Compound, Case, Theory, Remark, Result
amorphous HfO2 with 6.7 OH per nm², "reaction Hf(NMe2)4 → HfC8H24N4(H)* (in which the surface's O-H bond parts, with what it took from the surface in brackets; Hf(NMe2)4 = tetrakis(dimethylamido)hafnium) at a full inhibitor layer of dichlorodimethylsilane (bound by SiMe2Cl2 + H* → SiC2H6Cl* + HCl; 3.3 per nm²), less one molecule per cell,, 1.19 nm² cell", r²SCAN+rVV10, not checked against measurements; one patch of a glass that a learned potential made, apparent activation energy relative to the separated reactants 0.01 eV; activation energy from the adsorbed state 0.76 eV
a-SiO₂ slab with 4.1 surface OH per nm², "GaCl3 adsorbed on a full inhibitor layer of (dimethylamino)trimethylsilane (bound by SiMe3(NMe2) + H* → SiC3H9* + C2H7N; 2.8 per nm²), 1.45 nm² supercell", transition-state theory on ωB97M-V//r²SCAN+rVV10, not checked against measurements; one patch of a glass that a learned potential made; the slab has a lower form; with estimated vibrations, Arrhenius Ea for molecular desorption at 250 °C 0.70 eV; common logarithm of k_des in s⁻¹ for the molecularly adsorbed species leaving intact at 150 °C 9.7; common logarithm of k_des in s⁻¹ for the molecularly adsorbed species leaving intact at 250 °C 11.3; common logarithm of k_des in s⁻¹ for the molecularly adsorbed species leaving intact at 350 °C 12.4
clean (111) surface of platinum, "reaction [C2H3O2]* + Hf(NMe2)4 → NMe2* + [C2H3O2]Hf(NMe2)3* (Hf(NMe2)4 = tetrakis(dimethylamido)hafnium) at a full inhibitor layer of acetic acid (bound by AcOH → C2H3O2* + ½ H2; 7.2 per nm²), lateral cell area 1.67 nm², under 10 Pa of gas", transition-state theory on rev-vdW-DF2//r²SCAN+rVV10, "not checked against measurements; a structure isn't fully relaxed; from a constrained structure, not a true saddle; with estimated vibrations", log10 of the rate constant from the adsorbed state in s⁻¹ at 250 °C -24.9
bare Ru(0001), "reaction Ru(tmm)(CO)3 → C7H5O3Ru* + H* (by C-H scission; Ru(tmm)(CO)3 = tricarbonyl(trimethylenemethane)ruthenium) at a full inhibitor layer of octylphosphonic acid (bound by OctPO3H2 → PC8H18O3* + ½ H2; 5.7 per nm²), 1.57 nm² cell, gas at 10 Pa", transition-state theory on r²SCAN+rVV10, "not checked against measurements; an inhibitor lifts off the surface, over an unknown barrier; from a constrained structure, not a true saddle; includes a rearrangement of the surface; the final products' energy is unknown; the inhibitors move aside, over an unknown barrier; with estimated vibrations", "log10(r_net / s⁻¹) per site at 150 °C, competing reactions neglected -97.5; log10(r_net / s⁻¹) per site at 250 °C, competing reactions neglected -79.1; log10(r_net / s⁻¹) per site at 350 °C, competing reactions neglected -66.6"
a-Si₃N₄ with 4.3 NH₂/nm² and 4.3 NH/nm², "reaction N-H* + Hf(NMe2)4 → N-Hf(NMe2)3* + HNMe2 (Hf(NMe2)4 = tetrakis(dimethylamido)hafnium) at a full inhibitor layer of (3-aminopropyl)triethoxysilane (bound by APTES → SiC9H22NO3* + H*; 1.7 per nm²), less one molecule per cell,, 1.16 nm² supercell", r²SCAN+rVV10, one patch of a glass that a learned potential made; the slab has a lower form, q_Bader of the reacting Hf atom at the transition state 2.50 e
clean (0001) surface of cobalt, "trimethoxy(propyl)silane adsorbed, 1.47 nm² supercell", RPBE//r²SCAN+rVV10, not checked against measurements, E_ads of the molecule (negative = bound) 0.66 eV
clean (111) surface of copper, "reaction Cu(dmap)2 → Cu(dmap)* + dmap* (Cu(dmap)2 = bis(1-dimethylamino-2-propoxo)copper), lateral cell area 1.48 nm², under 10 Pa of gas", transition-state theory on optB88-vdW//r²SCAN+rVV10, "r2SCAN+rVV10 missed its lab check on sticking probabilities; a higher saddle may lie on the way; a lower, reacted state exists; the product can fall back, so it assumes a further step that takes 1 s", "log10(r_net / s⁻¹) per site at 150 °C, competing reactions neglected 3.1; log10(r_net / s⁻¹) per site at 250 °C, competing reactions neglected 2.4; log10(r_net / s⁻¹) per site at 350 °C, competing reactions neglected 1.9; log10(r_net / s⁻¹) per site at 450 °C, competing reactions neglected 1.6"
clean distorted cubic-phase TaN(100), "reaction Hf(NMe2)4 → C8H23HfN4* + H* (by C-H scission, on the surface's metal atoms; Hf(NMe2)4 = tetrakis(dimethylamido)hafnium) at a full inhibitor layer of ethanol (bound by EtOH → C2H5O* + ½ H2; 7.8 per nm²), less one molecule per cell,, 1.54 nm² supercell", rev-vdW-DF2//r²SCAN+rVV10, not checked against measurements; its electronic state is in doubt; the ideal slab's distortion is peculiar to this cell, "apparent activation energy relative to the separated reactants 1.93 eV; activation energy from the adsorbed state 2.51 eV; shift of the transition-state energy by the inhibitor, inhibited less uninhibited surface, each at its best site 4.76 eV"
bare TiN(100), "MoCl5 adsorbed on a full inhibitor layer of benzoic acid (bound by PhCOOH → C7H5O2* + ½ H2; 5.6 per nm²), 1.78 nm² cell", rev-vdW-DF2//r²SCAN+rVV10, "not checked against measurements; the adsorbed precursor is ionized, so this holds only at about one per cell", E_ads of the molecule (negative = bound) -1.65 eV
clean (110) surface of tungsten, "tetrakis(dimethylamido)zirconium adsorbed on a full inhibitor layer of aniline (bound by aniline → C6H6N* + ½ H2; 2.7 per nm²), 1.48 nm² supercell", optB88-vdW//r²SCAN+rVV10, not checked against measurements, E_ads of the molecule (negative = bound) -1.17 eV
hydroxylated w-ZnO(0001) with 5.6 bridging OH nm⁻², "reaction HfCp(NMe2)3 → Hf(C5H5)(NMe2)2* + NMe2* (HfCp(NMe2)3 = (cyclopentadienyl)tris(dimethylamido)hafnium), 1.08 nm² supercell", HSE06-D3(BJ)//r²SCAN+rVV10, "r2SCAN+rVV10 missed its lab check on barriers; a lower, reacted state exists; includes a rearrangement of the surface; the adsorbed molecule has a nearly broken bond; the polar slab has an unscreened field; the saddle may be that of another motion", activation energy from the adsorbed state 0.74 eV
a-Al₂O₃ slab with 7.2 surface OH per nm², "reaction O-H* + ZnEt2 → O-ZnEt* + C2H6 (ZnEt2 = diethylzinc) at a full inhibitor layer of (dimethylamino)trimethylsilane (bound by SiMe3(NMe2) + H* → SiC3H9* + C2H7N; 2.7 per nm²), less one molecule per cell,, 1.11 nm² supercell", rev-vdW-DF2//r²SCAN+rVV10, not checked against measurements; one patch of a glass that a learned potential made; the slab has a lower form, "apparent activation energy relative to the separated reactants -0.55 eV; activation energy from the adsorbed state 0.42 eV; shift of the transition-state energy by the inhibitor, inhibited less uninhibited surface, each at its best site -0.13 eV; ΔEr for forming the adsorbed products from the non-interacting reactants -2.33 eV; reaction energy including product desorption, relative to the separated reactants -1.95 eV"
clean (110) surface of molybdenum, "reaction [C5H7O2]* + MoF6 → F* + [C5H7O2]MoF5* at a full inhibitor layer of acetylacetone (enol) (bound by Hacac → C5H7O2* + ½ H2; 3.3 per nm²), 1.54 nm² supercell", optB88-vdW//r²SCAN+rVV10, "not checked against measurements; the adsorbed precursor is ionized, so this holds only at about one per cell", activation energy from the adsorbed state 2.86 eV
"hydroxylated monoclinic ZrO2(-111), with 4.5 bridging OH per nm², carrying the product of O-H* + Mo(NMe2)4 → O-Mo(NMe2)3* + HNMe2", "reaction Mo(NMe2)3* + H2 → MoH(NMe2)2* + HNMe2 (with further changes of bonds), 1.33 nm² cell, gas at 10 Pa", transition-state theory on ωB97M-V//r²SCAN+rVV10, not checked against measurements; a barrierless path may exist; a bond of the adsorbed molecule is much longer than in the gas; includes a rearrangement of the surface; the precursor's own reaction is doubtful, activation energy for reaction out of the adsorbed state from the Arrhenius equation at 250 °C 0.73 eV; log10 of the rate constant from the adsorbed state in s⁻¹ at 250 °C 6.1
"Cu₂O(100) with bridging OH at an areal density of 5.6/nm², standing in for copper's native oxide", "reaction Ru(EtCp)2 → C14H17Ru* + H* (by C-H scission, and then H2O leaves to the gas; Ru(EtCp)2 = bis(ethylcyclopentadienyl)ruthenium) at a full inhibitor layer of 3-hexyne (bound by hexyne + H* → C6H11*; 2.8 per nm²), less one molecule per cell,, 1.43 nm² supercell", r²SCAN+rVV10, -, H–O distance between the reacting atoms in the transition state 1.23 Å; C–Cu distance between the reacting atoms in the transition state 1.94 Å; C–H distance between the reacting atoms in the transition state 1.44 Å; O–Cu distance between the reacting atoms in the transition state 2.71 Å
(2×1)-reconstructed Si(100) with each dimer capped by one NH₂ and one H (NH₂ groups all on the same side of the row), "reaction N-H* + MoOCl4 → N-MoOCl3* + HCl, 1.18 nm² supercell", rev-vdW-DF2//r²SCAN+rVV10, not checked against measurements; the adsorbed by-product has given its proton to another atom, ΔEr for forming the adsorbed products from the non-interacting reactants -1.52 eV; ΔE_des (gaseous product) 1.17 eV